| compound | symmetry | case | method | remark | result |
|---|---|---|---|---|---|
| ordered Al0.75In0.25N | P3m1 | - | DFT-PBE | - | mass density 4.391 g/cc; nearest-neighbor distance averaged over all atoms 1.925 Å; lattice parameter a 3.229 Å; unit-cell parameter c 10.55 Å; mean separation ⟨d⟩ between aluminum and its 4 closest neighbors 1.936 Å; mean separation ⟨d⟩ between indium and its 4 closest neighbors 2.116 Å |
| ordered GeS0.5Se0.5 | P21/m | atomically thin sheet, 1 layer | DFT-PBE | - | electron affinity 3.32 eV |
| Si3N4 | - | (0001) film, about 7 Å thick, with As for the outermost N | DFT-PBE | - | ionization energy 5.32 eV |
| MnPSe3 (manganese phosphorus triselenide) | - | atomically thin sheet | DFT-PBE | not the ground state | magnetic moment 0.99 Bohr magnetons per atom |
| Al4TaTi | Amm2 | - | DFT-PBE | - | near-Fermi-level density of states (DOS, window half-width ≈ 0.2 eV) 0.427 states/eV per atom |
| In2PAs | I-42d | - | PBE+D3(BJ) | doubtful: it includes the strain energy of another functional's geometry | ΔHf -0.19 eV atom⁻¹ |
| BaSnF4 (barium tetrafluorostannate) | P4/nmm | - | HSE06@PBE | - | theoretical largest energy gap near the Fermi level 4.372 eV; theoretical occupied-unoccupied gap 4.372 eV |
| WTaN2 | Imm2 | (100) surface, 5.8 Å film | DFT-r2SCAN | - | near-Fermi-level density of states (DOS, window half-width ≈ 0.2 eV) 0.578 states/eV per atom |
| YB6 | Pm-3m | (111) surface, 11.8 Å film | DFT-PBE | - | E_surf 1.35 J m-2 |
| SnTaS2Se2 | Pm | - | r²SCAN+D3(BJ)-ATM+SOC | doubtful: it includes the strain energy of another functional's geometry | ΔHf -0.75 eV atom⁻¹ |
| GaS (gallium(II) sulfide) | P-6m2 | atomically thin sheet, 2 layers | r²SCAN+D3(BJ) | - | cleaving energy 0.28 J m-2 |
| WMo2 | Cmmm | (010) surface, 13.2 Å film | r²SCAN+rVV10 | - | near-Fermi-level density of states (DOS, window half-width ≈ 0.2 eV) 0.609 states/eV per atom |